Simulation summary

HfTaSe2Te2 (C2/m), sheet, 1 layer; r2SCAN+D3(BJ); calculated Eg: 0.00 eV
Zr3TiSeTe7 (P3m1), neutral point defect V_Zr (site 3 of 3), supercell size: 36 atoms; GAM; average DOS within approximately ±0.4 eV of the Fermi level: 0.532 states/eV per atom
Ba2Ag2Sn (C2/c); r²SCAN; E_f: -0.49 eV per atom
Zr6BI12 (R-3), neutral point defect B_i, supercell size: 38 atoms; HISS; average DOS within approximately ±0.4 eV of the Fermi level: 0.203 states/eV per atom
YTiNbIr2 (100) surface (I-4m2), film 4.3 angstroms in thickness; MS-PBEl (remark: doubtful: it includes the strain energy of another functional's geometry); specific surface energy: 1.91 J/m2
Ca2Ru3CoGe4 (P-4m2), neutral point defect Co_Ru (site 2 of 3), supercell size: 30 atoms; r²SCAN; average DOS within approximately ±0.4 eV of the Fermi level: 0.522 states/eV per atom
MgZrRhNi (F-43m); optB88-vdW; average DOS within approximately ±0.4 eV of the Fermi level: 0.676 states/eV per atom
MoNiB2 (P21/m), (010) surface, 12.1 Å film; HSE06; calculated Eg: 0.00 eV
YScN2 (R3m), neutral point defect N_i, supercell size: 48 atoms; HSE06 (remark: doubtful: the result may have an error that comes from the set-up or the analysis); largest local magnetic moment (spin contribution): 0.179 μB
VPt2S4Te2 (C2/m); rVV10; bulk modulus B0: 44 GPa
RbCO2 (010) surface (Pbam), film 11.3 angstroms in thickness; r2SCAN+D3(BJ); workfunction: 3.93 eV
Pd4Pt4In (I4/mmm); AM05 (remark: doubtful: it includes the strain energy of another functional's geometry); E_f: -0.21 eV per atom
Bi2S3O12 (C2/c), point defect P_O (site 3 of 6), substitution level 1/24; r²SCAN; cell spin magnetic moment: 1 μB; largest local magnetic moment (spin contribution): 0.423 μB
Cd2HgSeTe2 (P3m1), neutral point defect Hg_Cd (next to 4 Te), relative to the pure elements, supercell of 36 atoms; HSE06 (remark: doubtful: it includes the strain energy of another functional's geometry); formation energy: 0.64 eV
Si2GeN4 (P21/m), (010) surface, 5.9 Å film; HSE06; calculated lowest direct band-gap energy E_dir: 2.913 eV
SiSbSe3 (R-3), sheet, 2 layers; r2SCAN+D3(BJ); VBM depth below vacuum: 5.37 eV
Ga6AlP3As4 (Cm), point defect Pb_Ga (site 3 of 6), substitution level 1/18; r2SCAN+rVV10; calculated largest spacing between adjacent energy levels near the Fermi level: 0.855 eV; calculated HOMO-LUMO gap: 0.000 eV
TiZnGa (11-20) surface (P63/mmc), film 8.4 angstroms in thickness; r²SCAN; workfunction: 4.62 eV
Ga2SiTe (I-42d); vdW-DF-C09; volume: 26.2 A^3/atom
antiferrodistortive SrTiO3, point defect F_O (6-fold site), substitution level 1/24; vdW-DF-cx (remark: doubtful: it includes the strain energy of another functional's geometry); substitutional energy: -0.42 eV
Hf3P (Cmcm); HSE06; average DOS within approximately ±0.4 eV of the Fermi level: 0.419 states/eV per atom
BaScV2O8 (P-3m1), neutral point defect Ba_i, supercell size: 36 atoms; r²SCAN; maximum change in position of a host atom: 0.188 Å
Y5AuSe4 (I4/m), point defect La_Y (next to 2 Au and 4 Se), substitution level 1/20; r²SCAN; average DOS within approximately ±0.4 eV of the Fermi level: 0.433 states/eV per atom
Sc3Ir2Ga4, thin (001)-oriented layer, thickness: approx. 14 Å, indexing: ordered cell, substitution: Al for outermost Ga; rev-vdW-DF2; workfunction: 4.47 eV